Computed values

Crystal, Symmetry, Case, Method, Result
WMo2AlN4(010) surface, "Cm, no. 8", t_film = 6.2 Å, DFT-PBE, electron affinity (EA) 3.83 eV
WSiC2, "R3m, no. 160", "B substituting for Si, on 1 of 7 sublattice sites", MACE-MPA-0 (machine-learned potential), substitutional energy 1.03 eV